r2SCAN+rVV10 predicts that Br6 In2 Sn1 Sr1 (space group R3) has an electron mass (in the ab plane) of 2.0 m_e and an electron mass (along c) of 0.71 m_e.